Computed values

1. CoCu11 (C2/m): SevenNet-0 (machine-learned potential) volume per atom 12 A^3/atom
2. VTl2F4 (I4/mmm), -3% biaxial strain in the (110) plane: DFT (r2SCAN) volume per atom 17 A^3/atom